Calculated properties

At the r2SCAN level, Zn27Li4TeO32 in P-4 shows a bulk modulus of 116 GPa.
At the r2SCAN level, Ta2TiSr2Cs2O10 in Fmm2 shows a bulk modulus of 70 GPa.
At the r2SCAN+rVV10 level, Sc2LiTe4 in R-3m shows a bulk modulus of 33 GPa.
According to r2SCAN, Ba3Ge4Se in Pnma has a bulk modulus of 30 GPa.
At the r2SCAN level, AgLa6Sb5 in C2/m shows a bulk modulus of 52 GPa.
According to r2SCAN+rVV10, InTlSe2 in P6_3/mmc has a bulk modulus of 49 GPa.
At the PBEsol level, AlZn2 in P-3m1 shows a bulk modulus of 86 GPa.
At the r2SCAN level, In6CuNi2 in I4/mcm shows a bulk modulus of 82 GPa.